N1 Sc2 [P6<sub>3</sub>mc]
functional: r²SCAN
lattice parameter along the a axis: 3.226 angstrom
lattice constant c: 10.70 angstrom
ρ<sub>calc</sub>: 3.580 g/cc
mean nearest-neighbor separation: 2.218 angstrom
shortest interatomic distance: 2.204 angstrom

Cr1 Fe2 Ni5 [I4/mmm]
functional: PBEsol
remark: doubtful
lattice parameter along the a axis: 4.925 angstrom
lattice constant c: 7.087 angstrom

N4 Nb1 Zr4 [I4/m]
functional: r²SCAN
lattice parameter along the a axis: 7.113 angstrom
lattice constant c: 4.627 angstrom
ρ<sub>calc</sub>: 7.289 g/cc
mean nearest-neighbor separation: 2.223 angstrom
shortest interatomic distance: 2.221 angstrom

Al1 B1 In1 P3 [Pmn2<sub>1</sub>], silicon-for-indium substitution (SiIn), on 1 of 4 sublattice sites
functional: r²SCAN
lattice parameter along the a axis: 3.692 angstrom
b: 11.52 angstrom
lattice constant c: 5.099 angstrom
mean dopant-site bond length (CN = 4): 2.292 angstrom
relative variation of the volume per atom: -3.461 %

Cd1 Cs2 Pb1 [Cmcm], potassium-for-cesium substitution (KCs), K doping level: 6.25%
functional: HSE06
lattice parameter along the a axis: 12.15 angstrom
b: 8.986 angstrom
lattice constant c: 7.125 angstrom
mean dopant-site bond length (CN = 15): 4.360 angstrom
relative variation of the volume per atom: -1.053 %

Si1 Sn1 [P3m1]
functional: r²SCAN
lattice parameter along the a axis: 4.248 angstrom
lattice constant c: 13.91 angstrom

Ag5 F8 In1 [C2/m]
functional: r²SCAN
lattice parameter along the a axis: 9.660 angstrom
b: 7.506 angstrom
lattice constant c: 7.230 angstrom

Hg1 Mg1 Se2 [Pna2<sub>1</sub>]
functional: r²SCAN
lattice parameter along the a axis: 7.440 angstrom
b: 8.546 angstrom
lattice constant c: 7.010 angstrom

Ta<sub>2</sub>AlC MAX phase
functional: PBEsol
lattice parameter along the a axis: 3.071 angstrom
lattice constant c: 13.86 angstrom
measured: a = 3.07, c = 13.8 Å (MAX phase)

S4 Se2 Ta1 W2, free-standing 2D crystal
functional: PBEsol
lattice parameter along the a axis: 3.251 angstrom
b: 16.89 angstrom
vertical height h between the lowest and highest atoms: 3.278 angstrom

Ge3 Nb2 Ti3 [P6<sub>3</sub>/mcm], vanadium-for-titanium substitution, on 1 of 12 sublattice sites
functional: r²SCAN
lattice parameter along the a axis: 7.641 angstrom
lattice constant c: 5.300 angstrom
mean dopant-site bond length (CN = 5): 2.658 angstrom
relative variation of the volume per atom: -0.282 %

V2AlC MAX phase [P63/mmc], Cu substituting for V, 1 in 16
functional: r²SCAN
lattice parameter along the a axis: 2.886 angstrom
lattice constant c: 13.13 angstrom
mean dopant-site bond length (CN = 3): 2.121 angstrom
relative variation of the volume per atom: 0.157 %

Sr3BSbO3 [P63/mmc], P substituting for Sb, 1 in 6
functional: r²SCAN
lattice parameter along the a axis: 5.330 angstrom
lattice constant c: 13.53 angstrom
mean dopant-site bond length (CN = 8): 3.329 angstrom
relative variation of the volume per atom: -1.556 %

Cd2 Hg2 S1 Se3 [R3m]
functional: r²SCAN
lattice parameter along the a axis: 4.316 angstrom
lattice constant c: 42.25 angstrom

Al4 In1 Te7 [Pmn2<sub>1</sub>]
functional: r²SCAN
lattice parameter along the a axis: 17.33 angstrom
b: 7.074 angstrom
lattice constant c: 6.927 angstrom

Cd5 Mg1 S2 Se4 [R3]
functional: HSE06
lattice parameter along the a axis: 7.387 angstrom
lattice constant c: 20.81 angstrom

As2 K2 O1 Sc2 [I4/mmm], barium-for-potassium substitution (BaK), on 1 of 10 sublattice sites
functional: r²SCAN
lattice parameter along the a axis: 4.365 angstrom
lattice constant c: 16.91 angstrom
mean dopant-site bond length (CN = 14): 3.610 angstrom
relative variation of the volume per atom: 0.027 %

Mo1 N3 Ta1 W1 [P3], antimony-for-molybdenum substitution (SbMo), on 1 of 6 sublattice sites
functional: r²SCAN
lattice parameter along the a axis: 5.186 angstrom
lattice constant c: 2.911 angstrom
mean dopant-site bond length (CN = 6): 2.327 angstrom
relative variation of the volume per atom: 2.510 %

Ag1 Se3 Sr1 Y1 [Cmcm], bromine-for-selenium substitution (BrSe) (5-fold site), on 1 of 18 sublattice sites
functional: r²SCAN
lattice parameter along the a axis: 4.190 angstrom
b: 13.85 angstrom
lattice constant c: 10.73 angstrom
mean dopant–nearest-neighbour distance: 2.800 angstrom
relative variation of the volume per atom: 0.526 %

Mn1 Rh2 Ti1 [P4/mmm]
functional: r²SCAN
lattice parameter along the a axis: 3.094 angstrom
lattice constant c: 6.044 angstrom

Cl6 Cs1 In2 Y1 [R3]
functional: PBEsol
lattice parameter along the a axis: 7.761 angstrom
lattice constant c: 19.80 angstrom

Si3 Y4 Zr1 [P-31m], niobium-for-zirconium substitution (NbZr), on 1 of 4 sublattice sites
functional: r²SCAN
lattice parameter along the a axis: 8.323 angstrom
lattice constant c: 6.185 angstrom
mean dopant-site bond length (CN = 8): 2.869 angstrom
relative variation of the volume per atom: -1.128 %

LiAlSi2O6 [C222]
functional: HSE06
lattice parameter along the a axis: 5.239 angstrom
b: 9.079 angstrom
lattice constant c: 5.475 angstrom

Ge1 Si3 [Cmcm], bismuth-for-germanium substitution (BiGe), (010)-oriented, in-plane biaxial strain of +2.4%, 1 of 8 sites doped
functional: PBEsol
lattice parameter along the a axis: 7.947 angstrom
b: 10.86 angstrom
lattice constant c: 3.974 angstrom
mean dopant-site bond length (CN = 4): 2.660 angstrom
relative variation of the volume per atom: 0.674 %

Br6 Cs2 Ge1 Pb1 [I4/mmm]
functional: HSE06
lattice parameter along the a axis: 8.150 angstrom
lattice constant c: 11.52 angstrom

Ag2 Cd1 Se1 Si1 Te3 [Cm]
functional: HSE06
lattice parameter along the a axis: 8.695 angstrom
b: 8.809 angstrom
lattice constant c: 7.603 angstrom
ρ<sub>calc</sub>: 5.634 g/cc
mean nearest-neighbor separation: 2.532 angstrom
mean nearest-neighbour (NN) distance of cadmium for a coordination number of 4: 2.838 angstrom

Nb3W [R-3m]
functional: r²SCAN
lattice parameter along the a axis: 9.219 angstrom
lattice constant c: 2.829 angstrom

Cr1 S6 Ta2 [C2/m]
functional: rVV10
lattice parameter along the a axis: 15.48 angstrom
b: 3.428 angstrom
lattice constant c: 7.154 angstrom

Ag3Sn [P63/mmc]
functional: r²SCAN
lattice parameter along the a axis: 6.035 angstrom
lattice constant c: 4.782 angstrom
ρ<sub>calc</sub>: 9.739 g/cc
mean nearest-neighbor separation: 2.948 angstrom
shortest interatomic distance: 2.937 angstrom
measured: a = 2.98 Å (hcp); Ag3Sn (Cu3Ti type (oP8), Pmmn): density = 9.93 g/cm³

Ti3In, (10-10) film, about 10 Å thick
functional: PBEsol
lattice parameter along the a axis: 4.734 angstrom
b: 5.837 angstrom
mean nearest-neighbor separation: 2.841 angstrom
vertical height h between the lowest and highest atoms: 8.530 angstrom

K2TlVSe4 [I-42m]
functional: HSE06
lattice parameter along the a axis: 8.016 angstrom
lattice constant c: 7.797 angstrom
ρ<sub>calc</sub>: 4.305 g/cc
mean nearest-neighbor separation: 2.637 angstrom
shortest interatomic distance: 2.273 angstrom

Ga12 Sc3 Zr1 [P4/mmm]
functional: r²SCAN
lattice parameter along the a axis: 4.071 angstrom
lattice constant c: 16.34 angstrom